Simulation summary

Q: What does r²SCAN give for CsMoO3 (#11)?
A: The minimum nearest-neighbour distance is 1.737 Å.

Task: estimate the r²SCAN result for HfTi4MoN6 (#12).
Answer: minimum nearest-neighbour distance 2.063 Å

Task: estimate the r²SCAN result for PbSnO3 (#12).
Answer: minimum nearest-neighbour distance 2.041 Å

Q: What does GGA-PBEsol give for Ag2PdF4 (P21/c)?
A: The minimum nearest-neighbour distance is 1.962 Å.

Q: What does r²SCAN give for Pd5Al2 (C2/c)?
A: The minimum nearest-neighbour distance is 2.526 Å.

Q: What does r²SCAN give for Sc2NO (#15)?
A: The minimum nearest-neighbour distance is 2.190 Å.

Q: What does r²SCAN give for VMo2 (C2/m)?
A: The minimum nearest-neighbour distance is 2.643 Å.

Q: What does HSE give for Rb2AgCl7 (#12)?
A: The minimum nearest-neighbour distance is 2.281 Å.

Q: What does r²SCAN give for ordered Mg0.5Zn1.5Rh (#11)?
A: The minimum nearest-neighbour distance is 2.542 Å.

Q: What does r²SCAN give for Mg3PdIn (#12)?
A: The minimum nearest-neighbour distance is 2.659 Å.

Q: What does r²SCAN give for Pd3InSn (#12)?
A: The minimum nearest-neighbour distance is 2.677 Å.

Task: estimate the r²SCAN result for Hf2Te (#12).
Answer: minimum nearest-neighbour distance 2.901 Å

Q: What does r²SCAN give for Mg4CuGa (#15)?
A: The minimum nearest-neighbour distance is 2.547 Å.

Q: What does HSE give for In2Ti2O7 (#12)?
A: The minimum nearest-neighbour distance is 1.791 Å.

Q: What does HSE give for BeP2 (#14)?
A: The minimum nearest-neighbour distance is 2.123 Å.

Task: estimate the HSE result for Cr2Ag2SbS6 (C2/m).
Answer: minimum nearest-neighbour distance 2.366 Å

Q: What does HSE give for BaC2 (#15)?
A: The minimum nearest-neighbour distance is 1.251 Å.

Q: What does r²SCAN give for GeO2 (Cc)?
A: The minimum nearest-neighbour distance is 1.735 Å.

Task: estimate the HSE result for ordered Hg0.25Zn0.75Te (#8).
Answer: minimum nearest-neighbour distance 2.641 Å

Q: What does r²SCAN give for Zr2MoN3 (#12)?
A: The minimum nearest-neighbour distance is 2.190 Å.

Q: What does r²SCAN give for Rh3Ni2CuAl6 (#12)?
A: The minimum nearest-neighbour distance is 2.523 Å.

Q: What does r²SCAN give for V2GeO6 (#12)?
A: The minimum nearest-neighbour distance is 1.887 Å.

Task: estimate the r²SCAN result for Zr2VN2 (#12).
Answer: minimum nearest-neighbour distance 1.973 Å

Task: estimate the HSE result for Be2ZnTe3 (#9).
Answer: minimum nearest-neighbour distance 2.430 Å